Task: estimate the SevenNet-0 (machine-learned potential) result for ScTlF6 (R-3, no. 148).
Answer: C44 43.26 GPa, Poisson's ratio (Voigt–Reuss–Hill average) 0.171, polycrystalline P-wave velocity 3.846 km s⁻¹, polycrystalline transverse sound velocity 2.423 km s⁻¹ and Debye temperature (elastic) 301.5 K

Task: estimate the SevenNet-0 (machine-learned potential) result for PdNi3PtCe (Imma, no. 74).
Answer: mean atomic volume 15.5 Å³/atom